Crystal  Symmetry  System  Method  Remark  Result
LiSnBr3  P-1  S substituting for Br (next to 1 Li), 1 in 18  DFT-r2SCAN  doubtful: a label or description may not fit the structure that was computed  mean shortest interatomic distance from the doping site 2.447 Å
Mg2Sc3Pt3  P63/mcm  Co substituting for Pt, 1 in 12  DFT-PBEsol  -  energy of substitution 2.30 eV